According to DFT-r2SCAN, Co-site P at the commensurate B20 CoSi(001)/TiN(111) heterointerface, N-terminated on the TiN side (area per solute 1.15 nm², supercell with 6:15 surface cells, rotation angle 0°, in-plane strains in TiN of 1.5% and -2.4%) (remark: not checked against measurements; an idealized interface, with no sites tried inside the TiN; r2SCAN probably overstates its magnetism; may not be fully relaxed; the host has moments that may be an artifact; the interface was relaxed in a higher electronic state; the solute relaxes over 1 Å off that site) has a lowest segregation energy, referenced to a substitutional site in bulk CoSi (negative values favour segregation) of -3.59 eV. At the DFT-r2SCAN level, Cu_Si at the coincidence interface of B20 CoSi(001) with O-terminated α-quartz SiO2(0001) (substitution at the most compressed Si site, coverage one solute per 1.54 nm², 8 and 7 surface cells matched, relative rotation 0°, SiO2 strained 2.9% and 1.8%) (remark: not checked against measurements; an idealized interface, with no sites tried inside the SiO2; the partner has distorted; r2SCAN probably overstates its magnetism; the host has moments that may be an artifact; the interface was relaxed in a higher electronic state) shows an E_seg relative to a substitutional site in bulk CoSi (negative if bound) of 0.30 eV. At the RPBE level, interfacial Cl replacing Co in the CSL-matched interface of Ru(0001) with B20 CoSi(001) (area per solute 0.96 nm², surface cell ratio 5:15, relative rotation 11.6°, residual Ru strain 2.5% / -1.4%) (remark: not checked against measurements; an idealized interface, with no sites tried inside the Ru; the interface was relaxed in a higher electronic state) shows a lowest segregation energy, referenced to a substitutional site in bulk CoSi (negative values favour segregation) of -2.67 eV.